First-principles data

## NdIG (Nd₃Fe₅O₁₂), ion: H, by: interstitial, directions: 3
a search for hops corrected in HSE06 (with a learned potential, which alone relaxed some or all structures) results
Em (H_i, 3D, HSE06): 0.46 eV

## Ga₂O₃ in No. 206, ion: H, by: interstitial, directions: 3
HSE06 (on a learned potential's structures, which DFT didn't relax again where its forces were small, with any size correction from that potential's own relaxations, and in HSE06's lattice) results
Em (H_i, 3D, HSE06): 0.56 eV

## CaFeTi(PO₄)₃ in No. 161
HSE06 (on a learned potential's structures, which DFT didn't relax again where its forces were small, with any size correction from that potential's own relaxations, and in HSE06's lattice) results
Em (H_i, 3D, HSE06): 0.96 eV

## α-quartz GeO2 in P3121, ion: H, by: interstitial, directions: 3
a search for hops corrected in HSE06 (with a learned potential, which alone relaxed some or all structures) results
Em (H_i, 3D, HSE06): 0.25 eV

## Sr₂Ca₄Mn₅TiO₁₈ in No. 147, ion: H, by: interstitial, directions: 3
a search for hops corrected in HSE06 (with a learned potential, which alone relaxed some or all structures) results
Em (H_i, 3D, HSE06): 0.81 eV

## ZnVO₃ in No. 2
HSE06 (on a learned potential's structures, which DFT didn't relax again where its forces were small, with any size correction from that potential's own relaxations, and in HSE06's lattice) results
Em (H_i, 3D, HSE06): 1.13 eV

## GdAsO4 in I41/a, ion: H, by: interstitial, directions: 3
a search for hops corrected in HSE06 (with a learned potential, which alone relaxed some or all structures) results
Em (H_i, 3D, HSE06): 0.46 eV

## alpha-B₂O₃, ion: H, by: interstitial, directions: 3
a search for hops corrected in HSE06 (with a learned potential, which alone relaxed some or all structures) results
remark: here with no correction for the supercell's size
Em (H_i, 3D, HSE06): 0.57 eV